First-principles data

## NaSrTa2O6 (Cmmm, no. 65)
r²SCAN+rVV10 results
elongation of the equilibrium morphology: 1.04
flatness of the equilibrium crystal shape: 1.06
dominant facet family's share of the equilibrium crystal shape (ECS) area: 20 %
average surface energy of the equilibrium crystal shape: 1.515 J m-2
formation energy of a 5-nanometer particle: -2.936 eV per atom
sphericity (Wulff construction): 0.95

## Ca5Hg3 (I4/mcm, no. 140)
r²SCAN+rVV10 results
elongation of the equilibrium morphology: 1
flatness of the equilibrium crystal shape: 1.142
dominant facet family's share of the equilibrium crystal shape (ECS) area: 26 %
average surface energy of the equilibrium crystal shape: 0.72 J m-2
formation energy of a 5-nanometer particle: -0.313 eV per atom
sphericity (Wulff construction): 0.97

## SrNi4O8 (R-3m)
r²SCAN+U results
elongation of the equilibrium morphology: 1
flatness of the equilibrium crystal shape: 1.17
average surface energy of the equilibrium crystal shape: 0.86 J m-2
formation energy of a 5-nanometer particle: -1.164 eV per atom

## V13Cr3 (Amm2, no. 38)
r2SCAN results
elongation of the equilibrium morphology: 1.01
flatness of the equilibrium crystal shape: 1.01
average surface energy of the equilibrium crystal shape: 2.86 J m-2
formation energy of a 5-nanometer particle: 0.313 eV per atom
sphericity (Wulff construction): 0.96